H-terminated Si(111) (one H per surface Si atom), etch step (*Si)GeI3 + H2O(g) → *SiH + GeI3(OH)(g) (H2O breaking the last Ge-Si back bond), periodic slab with a lateral area of 1.15 nm² by HSE06-D3(BJ)//r²SCAN+rVV10 (remark: not checked against measurements) → adsorption energy before reaction (negative if bound) -0.24 eV, reaction energy (from the separated reactants to the separated products) 1.01 eV, reaction energy (from the separated reactants to the adsorbed products, before desorption) 0.42 eV, desorption energy of the gaseous product 0.59 eV
reaction Ru(tmm)(CO)3* → Ru(tmm)(CO)2* + CO* on Ru(10-15) precovered with 8.9 O per nm², 1.69 nm² cell, tmm: trimethylenemethane by harmonic transition-state theory on rev-vdW-DF2 (remark: this method missed its lab check on clean surfaces' barriers; the layer rearranges into a higher form than its reference, and a lower one may exist; an adsorbed state may be short-lived; the layer has a lower arrangement that the search missed; the barrier may be far too high, as the path may not begin at the reactant's lowest pose; the search may have missed a lower arrangement of the layer; may be too fast, as any rise to the separated fragments isn't counted) → log10 of the forward rate constant in s⁻¹ (200 °C) 7.7, log10 of the forward rate constant in s⁻¹ (300 °C) 8.6, log10 of the forward rate constant in s⁻¹ (400 °C) 9.3
Al(CH3)2 on Al3Ta(110) with Al termination and an F precoverage of 17.2 per nm², simulation cell of 1.4 nm² in the surface plane by optB88-vdW//rev-vdW-DF2 (remark: the same calculation in rev-vdW-DF2 missed its lab check on clean surfaces; the surface itself rearranges; the layer rearranges into a lower form than its reference; may include a further rebuilding of the surface; the layer is metastable) → formation energy (against Al(s), CH4(g) and H2(g)) -0.20 eV
wet-etch reaction in which aqueous F⁻ breaks the Si-Si bond of silicon modeled as a Si(SiH3)F2-SiH3 cluster, without additional explicit water molecules, etchant 1 mol L⁻¹, associative route by DLPNO-CCSD(T)/CBS//B3LYP-D4 plus ωB97M-V/SMD solvation (remark: this method missed its lab check; with so few waters the separated reactants lie too high, so the etchant seems too reactive) → Gibbs energy of the reactant complex relative to the separated reactants (25 °C) 16.5 kJ/mol, Gibbs energy of the intermediate relative to the separated reactants (adduct, 25 °C) -89.5 kJ/mol, Gibbs energy of the product complex relative to the separated reactants (25 °C) -29.9 kJ/mol
a-InGaZnO (In:Ga:Zn = 1:2:1), Ga atom (bonded to 5 O; 2.79 Å from the defect) at interstitial H (charge -1; as a hydroxyl; nearest metals Ga at 2.5 Å, Ga at 2.5 Å, Ga at 2.8 Å, In at 2.8 Å and In at 3.0 Å) by r2SCAN meta-GGA (remark: such values missed their lab check; a learned potential made the glass; it may ionize in a larger cell; metals trap two of the electrons, and in HSE06 such forms are almost never as stable as charge +1; includes a lasting rearrangement of the glass; the sign means little, as η is near 1) → quadrupole coupling C_Q of ⁷¹Ga -36.7 MHz, field-gradient asymmetry η 0.99
cubic SiC (F-43m, #216), C-site S at the 90° Si-core Shockley partial, Burgers vector 1/6⟨112⟩, line along ⟨110⟩, glide plane (111), core structure: glide set, with the double-period reconstruction, one defect per 12.3 Å of line by r2SCAN meta-GGA (remark: this method missed its lab check in Si) → binding energy to the dislocation (positive if they attract, charge +2) 1.25 eV
cubic MgO (Fm-3m, #225), Cd_Mg center, charge +1, spin 1/2, about D2h symmetry, nucleus: Cd with 6 O at 2.14 to 2.22 Å, part of the defect, 2.14 Å from the atom with the most spin by PBEsol on HSE06 geometries (remark: the isotropic part lacks core polarization) → isotropic ¹¹¹Cd hyperfine coupling a 197 MHz, axial ¹¹¹Cd hyperfine coupling b (A∥ = a + 2b) 53.9 MHz
H-terminated Ge(111) (one H per surface Ge atom), band of the Ge-H stretch of GeH bonded to three Ge (5 modes per cell) at the reacting site before the step Ge-H* + SiMe3(NMe2) → Ge-SiMe3* + HNMe2, lateral cell size 1.2 nm² by r²SCAN+rVV10 → harmonic wavenumber (intensity-weighted mean) 2051 cm-1, anharmonic wavenumber (Morse estimate) 1970 cm-1, harmonic wavenumber with D in place of H 1460 cm-1
rearranged form of amorphous Al2O3 with F, one impact of a neutral 15 eV Ar atom, incident along the normal, on a line that passes 1.32 Å from F 0.7 Å above the top and 1.45 Å from Al 0.5 Å below the top, slab at 0 K, depths below the host's highest atom, negative above it by r²SCAN molecular dynamics (remark: one trajectory, not a mean; a learned potential made the glass) → depth of the projectile (at 47 fs) -0.45 Å, depth of the projectile (at 59.9 fs) -0.12 Å, depth of the projectile (at 100.2 fs) -0.22 Å, depth of the projectile (at 136.2 fs) -0.98 Å, depth of the projectile (at 154.2 fs) -1.44 Å, depth of the projectile (at 190.2 fs) -2.40 Å
Re (P63/mmc), free-standing 2.23 nm thick (0001) film, 10 atomic layers, 300 K, current along [11-20], by projection on atomic spheres by r2SCAN meta-GGA → share of the ballistic conductance (layer 1 from the top) 11.9 %, share of the ballistic conductance (layer 2 from the top) 8.2 %, share of the ballistic conductance (layer 3 from the top) 10.0 %, share of the ballistic conductance (layer 4 from the top) 9.8 %, share of the ballistic conductance (layer 5 from the top) 10.1 %
bilayer of ZrSSe (Se-Zr-S from the bottom) on ZrSSe (S-Zr-Se from the bottom) midway between AbC AbC and AbC BcA stacking, stacking written from the bottom layer up, anion sites capitalized by rev-vdW-DF2 (remark: not checked against measurements; sensitive to the choice of valence shells) → energy relative to AbC AbC stacking 34.10 meV per unit cell, interlayer spacing between the facing atomic planes 3.162 Å
wurtzite AlN, Zr_Al-Ti_Al, charge -1, spin 1/2, about Cs symmetry, nucleus: N with 3 Al at 1.87 to 1.89 Å, 1 Ti at 2.09 Å and 1 Zr at 2.59 Å, 2.59 Å from the atom with the most spin by r²SCAN on HSE06 geometries (remark: the ground state is unsure; the sign means little, as η is near 1) → quadrupole coupling eQVzz/h of ¹⁴N 0.76 MHz
a single In adatom at a B step (with a triangular microfacet) of Pd(111) by transition-state theory on r²SCAN+rVV10 with PBEsol's prefactor (remark: this method missed its lab check on barriers; the slab's magnetism may be an artefact) → rate per path of hopping on the terrace (25 °C) 2.4e+10 s⁻¹, rate per path of hopping on the terrace (100 °C) 5.3e+10 s⁻¹
a Ga vacancy near the interface of Al2O3 on In0.5Ga0.5As(110), 1.0 Å into the In0.5Ga0.5As from interface 1, the upper (110) face of In0.5Ga0.5As against Al2O3, at a site bonded to 3 As + 1 O by HSE06 hybrid DFT (remark: one site in one model; one charge is only metastable; the defect moves or rebonds away from this site; includes a wider rearrangement of the stack; not converged with the cell's size; this method missed its lab check; includes rebonding) → mass-weighted displacement ΔQ between the charge states (+3/+2) 9.2 amu^½ Å
SiH2Cl2 adsorbate on a clean TaC(100) substrate, 0.78 intact molecules per nm² by rev-vdW-DF2 (remark: at best metastable, as a reacted form is lower in r2SCAN+rVV10) → shortest bond from adsorbate Si to surface C 1.82 Å
monoclinic HfO2, Sc_Hf-Mg_Hf, charge -1, atom: O with 1 O at 1.50 Å, 1 Mg at 2.05 Å and 1 Hf at 2.20 Å, 2.1 Å from the defect by HSE06 ΔSCF on r²SCAN geometries (remark: such values missed their lab check) → core-level O 1s binding-energy shift (relative to the same site in the perfect crystal) 2.09 eV, core-level O 1s binding-energy shift (relative to the mean over O's sites in the perfect crystal) 1.83 eV
quartz (SiO2) (P3221, #154), Mg_Si-Ge_Si, spin-1/2 center with charge -1 and roughly C1 symmetry by DD-PBE0 on HSE06 geometries (remark: HSE06, which gave the structure, may spread the hole too far) → net spin on all the Ge atoms -0.01 electrons, net spin on all the Mg atoms -0.01 electrons, net spin on all the O atoms 1.02 electrons, net spin on all the Si atoms 0.00 electrons
near-interface V_O, amorphous Al2O3 on 1L MoS2, site in the amorphous Al2O3 film, 3.8 Å off interface 2, CN = 3 (Al) by HSE06+D3(BJ) (remark: one site in one model; a nearby site is lower; a lower state of another sort isn't counted; not converged with the cell's size; a lower structure may be missing; this method missed its lab check; includes rebonding) → vertical level above valence band of monolayer MoS2 (charge +1 to +2) 1.37 eV, relaxation energy after the vertical transition (charge +1 to +2) 0.70 eV, mass-weighted displacement ΔQ between the charge states (+2/+1) 3.5 amu^½ Å
reaction NiCp(NO)* → Ni(cyclo[CCHCHCHCH])(NO)* + H* on Ni-terminated δ-Ni2Si(100) (axes b < a < c) precovered with 22.9 Ni per nm², simulation cell of 1.05 nm² in the surface plane by harmonic transition-state theory on rev-vdW-DF2 (remark: this method missed its lab check on clean surfaces' barriers; the program warned about an electronic state; may be too fast, as any rise to the separated fragments isn't counted) → log10 of the forward rate constant in s⁻¹ (200 °C) 5.9, log10 of the forward rate constant in s⁻¹ (300 °C) 7.1, log10 of the forward rate constant in s⁻¹ (400 °C) 8.1, log10 of the reaction probability per collision from the gas (300 °C) 0.0
hexagonal La2O3 (P-3m1), Ca migration by the vacancy mechanism, path: the lowest for long-range travel within one plane, on La's site, paired with a vacancy of La, charge -4 by DFT (PBEsol) (remark: the pair may not be bound; not checked against measurements) → migration barrier 1.69 eV
layered hexagonal ZnO with Ce donors on 4.17% of the cation sublattice and compensating metal-site vacancies on 4.17% of it, flat layers imposed, σ = 0, single SQS configuration, Zn44Ce2O48 by HSE06 on r²SCAN+rVV10 geometries (remark: this method missed its lab check) → calculated band gap (counting any defect levels) 2.78 eV
substitutional Ga on the Ta site 0.6 Å below the N-terminated ε-TaN(10-11) surface, relaxed Ga position: off-site by rev-vdW-DF2 (remark: this method missed its lab check on pure metals) → substitution energy (Ga taken from gaseous GaH3 minus 3/2 H2, Ta returned to solid Ta) -0.24 eV, segregation energy (from the like site 3.7 Å deep, negative if this site is favored) -3.12 eV
clean W(110), C atom (bonded to H, O and C, and to 2 W of the surface) of intact adsorbed butanal, θ = 0.88 nm⁻² by RPBE ΔSCF on r²SCAN+rVV10 geometries (remark: not checked against measurements) → core-level C 1s binding-energy shift (relative to C bonded to H, O and C in gaseous butanal, after adding the adsorbate-free surface's work function) -2.99 eV
H_i near HfO2/In-terminated InP(001), 4.5 Å into the InP from interface 2, the lower cation-terminated (001) face of InP against HfO2, bonded to 1 H at charge +1, bonded to 1 In at charge -1 by r2SCAN meta-GGA (remark: one site in one model; shallow levels aren't counted; the defect moves or rebonds away from this site; its depth differs with its charge) → stable charge across the gap of InP 1 e